- monoclinic Cu2HgGeTeSe3 in Cm: GW (G0W0 from HSE06) calculated band gap 0.58 eV
- tetragonal Ca2IrPdN in P4/mmm: r²SCAN magnitude of e²qQ/h at the Ir site 1133 MHz, position of the highest-frequency peak in the iridium NQR spectrum 566 MHz
- wurtzite-derived Mg2SbN3 in Cmc21, W on Sb's site: r2SCAN with HSE06 band edges (remark: further charges may be stable) (1+/0) CTL below the CBM 0.10 eV
- orthorhombic Ba6Au2Ga in Fmmm: r2SCAN+rVV10 shortest Ba–Au bond length 3.38 Å, shortest Ba–Ga bond length 3.43 Å
- rhombohedral perovskite BiAlO3, V_Al center: r2SCAN with HSE06 band edges no. of unpaired e⁻ (charge -3) 0.00
- monoclinic C9H19O4PSi in P21: r2SCAN+rVV10 average Bader charge of C -0.24 e
- MnPO4·H2O in C2/c, at 300 K: r2SCAN+U κL 8.0 W/mK, monoisotopic lattice thermal conductivity 8.0 W/mK, lattice thermal conductivity of a polycrystal with 100 nm grains 6.1 W/mK, thermal diffusivity of the lattice 3.4 mm²/s, heat-capacity-weighted phonon–phonon linewidth in per cent of frequency 1.6
- monoclinic Na2Li3AuO4 in C2/m: r²SCAN main component Vzz of the EFG tensor at Au 28.5 ×10²¹ V/m², gold electric field gradient (EFG) asymmetry parameter 0.08
- cubic antiperovskite PdCu3N: HSE06 + SOC thermopower S (undoped, T = 300 K) 31 uV/K, thermopower S (undoped, T = 600 K) 4 uV/K, thermopower S (undoped, T = 900 K) -18 uV/K
- orthorhombic LiNb3O8 in Cmcm, F_O center, site 4c at 0 0.92 0.25, in the growth that favours it most: r2SCAN with HSE06 band edges (remark: further charges may be stable) defect formation energy with EF halfway between the VBM and CBM -1.17 eV
- tetragonal Sr3Fe2O5Br2 in I4/mmm: r2SCAN + SOC m_orb(Fe) for M ∥ c 0.018 μ_B, μ_orb of Fe (spins ∥ [110]) 0.018 μ_B
- rhombohedral Al6Ge5 in R-3c: r2SCAN + SOC (remark: The undoped crystal's own electrons and holes change the coefficient by 10 μV/K or more up to 10¹⁸ per cm³ at 600 K and up to 10¹⁹ at 900 K, and the second set's often at heavier doping and lower temperature too. Those values, of which some even have their sign reversed, hang on the gap, and on giving electrons and holes the same relaxation time. r2SCAN usually makes a gap too narrow. HSE06 gives these bands a gap of 0.78 eV) thermopower S (undoped, a direction, 300 K) -122 uV/K